DFT results

When the reaction MoO2I2(g) + H2(g) → Mo(s) + O2(g) + 2 HI(g) is calculated with ωB97M-V with measured sublimation enthalpies (remark: this method missed its lab check), the change in enthalpy on reaction, ΔH, at 298 K is 3.71 eV. When the reaction RuOF4(g) + 1/2 chd(g) → Ru(s) + 1/3 C6H6(g) + CF2O(g) + 2 HF(g) (chd: 1,3-cyclohexadiene) is calculated with ωB97M-V with measured sublimation enthalpies (remark: this method missed its lab check), the change in enthalpy on reaction, ΔH, at 298 K is -5.07 eV.